r²SCAN+rVV10 gives orthorhombic Si2CN4(100) on a HfO2(110) [Pca2_1] substrate a work of separation (WoS) of 2.02 J m⁻², a shortest film–substrate distance of 1.63 angstrom and an interface dipole potential of 1.77 eV.
r²SCAN+rVV10 with HSE06 band edges gives a trigonal Te(10-10)/orthorhombic RuSb2(010) junction, coincidence cell 2 a VBO (Te relative to RuSb2) of 0.289 eV and a CBO (Te relative to RuSb2) of 0.179 eV.
r²SCAN+rVV10 with HSE06 band edges gives P63/mmc WSe2(0001) on Fm-3m YN(100) a VBO (WSe2 relative to YN) of -0.741 eV and a CBO (WSe2 relative to YN) of -0.391 eV.
r²SCAN+rVV10 predicts that monolayer WSSe (Se side down) in contact with Pd(111) has an ideal work of separation (unrelaxed) of 1.17 J m⁻², a sheet-to-surface distance of 2.44 angstrom, a work function Φ of the contact of 5.28 eV and a vacuum level with the sheet relative to that without it of -0.0446 eV.
r²SCAN+rVV10 gives W(110) [Im-3m] on a cubic CoAl(110) substrate, coincidence cell 3 a work of separation (WoS) of 4.91 J m⁻², a shortest film–substrate distance of 2.42 angstrom and a contact potential of -0.186 eV.
r²SCAN+rVV10 gives P63/mmc Mg(0001) on 4H SiC(0001)A a shortest film–substrate distance of 2.00 angstrom.
r²SCAN+rVV10 gives Fm-3m Al(110) on R3m InSe(0001) a shortest film–substrate distance of 2.88 angstrom and an interface dipole potential of -0.0902 eV.
r²SCAN+rVV10 with HSE06 band edges gives the orthorhombic YGe(111)/trigonal CaZn2P2(0001) interface (remark: this method failed a lab check: a barrier's change between two metals on one substrate) a barrier height ΦBn of 0.959 eV and a barrier height ΦBp of 0.538 eV.
r²SCAN+rVV10 with HSE06 band edges gives a tetragonal AgAuF4(100)/orthorhombic SrBi2Ta2O9(100) junction a VBO (AgAuF4 relative to SrBi2Ta2O9) of 0.523 eV and a CBO (AgAuF4 relative to SrBi2Ta2O9) of -0.912 eV.
HSE06 + spin-orbit coupling gives Zn0.5Cd0.5Se/Cd0.625Mg0.375S0.625Se0.375 on Zn0.75Cd0.25Se(001) a CBO (Cd0.625Mg0.375S0.625Se0.375 relative to Zn0.5Cd0.5Se) of 0.102 eV, a VBO (Zn0.5Cd0.5Se relative to Cd0.625Mg0.375S0.625Se0.375) of 0.616 eV, a computed band gap Eg of Zn0.5Cd0.5Se of 1.73 eV and a computed band gap Eg of Cd0.625Mg0.375S0.625Se0.375 of 2.45 eV.
r²SCAN+rVV10 with HSE06 band edges gives a cubic BeS(110)/orthorhombic OsSb2(010) junction, coincidence cell 2 a VBO (BeS relative to OsSb2) of -1.98 eV and a CBO (BeS relative to OsSb2) of 1.22 eV.
r²SCAN+rVV10 with HSE06 band edges gives a rhombohedral BaGeF6(10-10)/orthorhombic Ag2BaSnS4(001) junction a VBO (BaGeF6 relative to Ag2BaSnS4) of -6.07 eV and a CBO (BaGeF6 relative to Ag2BaSnS4) of 1.16 eV.